Simulation summary

PBE0-D4//rev-vdW-DF2 gives the sublimation 1/2 Al2(OtBu)2(Me)2Cl2(s) → AlC5ClH12O(g) (hypothetical molecular crystal isostructural with its gallium counterpart, space group P21/c, 2 formula units per primitive cell) (remark: the same calculation in rev-vdW-DF2 missed its lab check on differences between like compounds) a static sublimation energy (no vibrations) of 189.3 kJ/mol and a sublimation enthalpy at 298 K (estimated as the static energy minus 2RT) of 184.4 kJ/mol.

r2SCAN-D4//rev-vdW-DF2 predicts that solid Hf(C5H5)2(CH6B)2 (CH6B has SMILES [BH3-]C) (molecular crystal, space group Pna21, 4 formula units per primitive cell, hypothetical packing copied from the Zr analogue) (remark: the same calculation in rev-vdW-DF2 missed its lab check on differences between like compounds) has a static sublimation energy (no vibrations) of 102.1 kJ/mol, a sublimation enthalpy at 298 K (estimated as the static energy minus 2RT) of 97.1 kJ/mol and a D4 dispersion part of the static sublimation energy of 60.1 kJ/mol.

r2SCAN+rVV10//rev-vdW-DF2 predicts that solid Al(C14H26N3)(Me)2 (C14H26N3 has SMILES CC(C)(C)NCc1ccc(CNC(C)(C)C)[n-]1) (molecular crystal, sp. gr. P-1, Z(primitive) = 2) (remark: the same calculation in rev-vdW-DF2 missed its lab check on differences between like compounds) has a static sublimation energy (no vibrations) of 141.2 kJ/mol and a sublimation enthalpy at 298 K (estimated as the static energy minus 2RT) of 136.2 kJ/mol.

r2SCAN-D4//rev-vdW-DF2 predicts that solid Ga(hmds)(C7H13N)H2 (C7H13N has SMILES C1CN2CCC1CC2) (molecular crystal, sp. gr. P21/c, Z(primitive) = 4) (remark: the same calculation in rev-vdW-DF2 missed its lab check on differences between like compounds) has a static sublimation energy (no vibrations) of 116.7 kJ/mol, a sublimation enthalpy at 298 K (estimated as the static energy minus 2RT) of 111.7 kJ/mol and a D4 dispersion part of the static sublimation energy of 76.8 kJ/mol.

r2SCAN-D4//rev-vdW-DF2 gives solid Y(diglyme)(hfac)3 (molecular crystal, space group Pna21, 4 formula units per primitive cell, hypothetical packing copied from the Tb analogue) (remark: the same calculation in rev-vdW-DF2 missed its lab check on differences between like compounds) a static sublimation energy (no vibrations) of 141.5 kJ/mol, a sublimation enthalpy at 298 K (estimated as the static energy minus 2RT) of 136.5 kJ/mol and a D4 dispersion part of the static sublimation energy of 80.9 kJ/mol.

r2SCAN-D4//rev-vdW-DF2 predicts that solid Mg(C8H21N2Si)2 (C8H21N2Si has SMILES CN(C)CCC[N-][Si](C)(C)C) (molecular crystal, sp. gr. P-1, Z(primitive) = 4) (remark: the same calculation in rev-vdW-DF2 missed its lab check on differences between like compounds) has a static sublimation energy (no vibrations) of 112.1 kJ/mol, a sublimation enthalpy at 298 K (estimated as the static energy minus 2RT) of 107.2 kJ/mol and a D4 dispersion part of the static sublimation energy of 76.3 kJ/mol.

rev-vdW-DF2 predicts that solid Bi(OtBu)3 (molecular crystal, P63, Z = 6 (primitive cell)) (remark: this method missed its lab check on differences between like compounds; this functional's sublimation energies depend on the pseudopotentials) has a static sublimation energy (no vibrations) of 120.2 kJ/mol, a sublimation enthalpy at 298 K of 115.3 kJ/mol, an energy to separate the crystal into unrelaxed molecules of 142.5 kJ/mol and an energy change of a free molecule on relaxing from its shape in the crystal of -22.3 kJ/mol.

PBE0-D4//rev-vdW-DF2 gives the sublimation Zn4(OCH2tBu)4(Et)4(s) → Zn4(OCH2tBu)4(Et)4(g) (molecular crystal, sp. gr. P42/n, Z(primitive) = 2) (remark: the same calculation in rev-vdW-DF2 missed its lab check on differences between like compounds) a static sublimation energy (no vibrations) of 146.4 kJ/mol, a sublimation enthalpy at 298 K of 144.6 kJ/mol and a D4 dispersion part of the static sublimation energy of 174.9 kJ/mol.

r2SCAN-D4//rev-vdW-DF2 gives solid La(C8H17N2)3 (C8H17N2 has SMILES CC[N-]C(C)=NC(C)(C)C) (hypothetical molecular crystal isostructural with its gadolinium counterpart, space group P21/c, 4 formula units per primitive cell) (remark: the same calculation in rev-vdW-DF2 missed its lab check on differences between like compounds) a static sublimation energy (no vibrations) of 138.8 kJ/mol, a sublimation enthalpy at 298 K (estimated as the static energy minus 2RT) of 133.9 kJ/mol and a D4 dispersion part of the static sublimation energy of 99.7 kJ/mol.

rev-vdW-DF2 gives the sublimation In2(C7H10F6NO2)2(Me)4(s) → In2(C7H10F6NO2)2(Me)4(g) (C7H10F6NO2 has SMILES COCCNCC([O-])(C(F)(F)F)C(F)(F)F) (molecular crystal, sp. gr. P21/c, Z(primitive) = 2) (remark: this method missed its lab check on differences between like compounds; this functional's sublimation energies depend on the pseudopotentials) a static sublimation energy (no vibrations) of 167.6 kJ/mol, a sublimation enthalpy at 298 K of 160.9 kJ/mol, an energy to separate the crystal into unrelaxed molecules of 175.1 kJ/mol and an energy change of a free molecule on relaxing from its shape in the crystal of -7.5 kJ/mol.

PBE0-D4//rev-vdW-DF2 predicts that solid In(OtBu)3(C2H7N) (C2H7N has SMILES CNC) (hypothetical molecular solid isotypic with the gallium analogue, ordered approximant of a disordered crystal, P21/c, Z(primitive) = 4) (remark: the same calculation in rev-vdW-DF2 missed its lab check on differences between like compounds; the real compound may be bridged, and far less volatile) has a static sublimation energy (no vibrations) of 113.7 kJ/mol, a sublimation enthalpy at 298 K (estimated as the static energy minus 2RT) of 108.7 kJ/mol and a D4 dispersion part of the static sublimation energy of 105.8 kJ/mol.

PBE0-D4//rev-vdW-DF2 predicts that solid Hf(C5Me5)(iPr-famd)Cl2 (molecular crystal, space group P212121, 4 formula units per primitive cell, hypothetical packing copied from the Zr analogue, an ordered model of a disordered crystal) (remark: the same calculation in rev-vdW-DF2 missed its lab check on differences between like compounds) has a static sublimation energy (no vibrations) of 113.3 kJ/mol, a sublimation enthalpy at 298 K (estimated as the static energy minus 2RT) of 108.4 kJ/mol and a D4 dispersion part of the static sublimation energy of 112.7 kJ/mol.